First-principles data

Compound & Space group & Case & Functional & Remark & Result \\
\hline
Li9Bi2Sb & Immm & (001) surface, 14.0 Å film & optB88-vdW & - & IP 4.24 eV \\
(111) TiGa$_3$ surface & Pm-3m & 9.1 Å thick & DFT (r2SCAN) & - & E$_{surf}$ 0.49 J m-2 \\
(10-10) MgZnSe$_2$ surface & P6$_3$mc & 7.2 Å thick & DFT (PBE) & - & E$_{surf}$ 0.42 J m-2 \\
CdHgTe$_2$ & R3m & neutral Hg vacancy, pure-element reservoirs, 28-atom supercell & WC & doubtful: it includes the strain energy of another functional's geometry & defect formation enthalpy ΔH$_f$ 1.79 eV \\
(100) β-GaAlO$_3$ surface & - & 11.8 Å thick & DFT (PBE) & - & IP 6.81 eV \\
MgCoF$_4$ & Cmmm & - & DFT (PBE) & - & highest spin magnetic moment among all atomic sites 2.820 μB \\
Cr$_3$AlO$_4$Cl$_4$ & - & neutral Cr vacancy (6-fold site) in a sheet, 24-atom supercell & DFT (PBE) & doubtful & IP 6.30 eV \\
Zn$_2$GaAl$_2$InO$_8$ & C2/m & - & DFT (PBE) & doubtful & hole effective mass m$_h$* harmonically averaged over directions 2.183 mₑ \\